Computed values

We ran HSE06 on a C dangling bond back-bonded to three Si atoms near the interface of SiO₂ on the polar (0001) and (000-1) faces of 4H-SiC (0.8 Å into the 4H-SiC from interface 2, the C face, (000-1), of 4H-SiC against SiO2, total charge -1, reaction: C-H + H in a bond of the channel → bare C + H2) (remark: one path at one site in one model; the bonds that change differ from those named; an end point may not be fully relaxed; the path dips below its end; this method missed its lab check) and found that its energy of the final state relative to the neutral dangling bond alone, H2 in the gas and an electron at the conduction edge of 4H-SiC is -1.24 eV.